[vdW-DF3-opt1] Al5Mn (P-62m, no. 189), biaxially strained by +1.5% in the (0001) plane (remark: without LO-TO splitting): highest-frequency Γ mode without LO–TO splitting = 404 1/cm
[EAM (force field)] Ag2Au3Cu (C2/m, no. 12), +1.5% [010] uniaxial strain (remark: without LO-TO splitting): highest-frequency Γ mode without LO–TO splitting = 167 1/cm
[DFT (PBEsol)] Au2BaS2Se2Sn (C2, no. 5) (remark: without LO-TO splitting): highest-frequency Γ mode without LO–TO splitting = 319 1/cm
[hybrid DFT (HSE06)] AlGa5P4Sb2 (Pmm2, no. 25) (remark: without LO-TO splitting): highest-frequency Γ mode without LO–TO splitting = 417 1/cm
[DFT (PBEsol)] AsGa5P3Sb (R3m, no. 160) (remark: without LO-TO splitting): highest-frequency Γ mode without LO–TO splitting = 364 1/cm
[Stillinger-Weber (force field)] hexagonal cadmium selenide, biaxially strained by -2% in the (10-10) plane (remark: without LO-TO splitting): highest-frequency Γ mode without LO–TO splitting = 266 1/cm
[DFT (PBEsol)] CdMgO2 (R3m, no. 160), biaxially strained by +2.4% in the (0001) plane (remark: without LO-TO splitting): highest-frequency Γ mode without LO–TO splitting = 533 1/cm
[DFT (PBEsol)] triclinic CaGe2O5, (100)-plane biaxial strain: +2%, cell clamped out of plane (remark: without LO-TO splitting): highest-frequency Γ mode without LO–TO splitting = 797 1/cm
[MACE-MPA-0 (machine-learned potential)] CsScSeTe (R3m, no. 160) (remark: without LO-TO splitting): highest-frequency Γ mode without LO–TO splitting = 237 1/cm
[PET-OMat-S (machine-learned potential)] Co2HfSi2 (I4/mmm, no. 139), (110)-plane biaxial strain: +2%, cell clamped out of plane (remark: without LO-TO splitting): highest-frequency Γ mode without LO–TO splitting = 471 1/cm
[DFT (r2SCAN)] B2S6SnTi (R-3, no. 148) (remark: without LO-TO splitting): highest-frequency Γ mode without LO–TO splitting = 812 1/cm
[DFT (r2SCAN)] AuPt4 (I4/m, no. 87) (remark: without LO-TO splitting): highest-frequency Γ mode without LO–TO splitting = 164 1/cm